{"compound": "cubic zirconium carbide", "system": "sheared by +3.38% between the [110] and [001] axes", "method": "PBEsol", "intrinsic resistivity at 300 K [μΩ·cm]": 16.1, "experiment": "unstrained ZrC (Fm-3m): resistivity = 70 μΩ cm (298 K)"}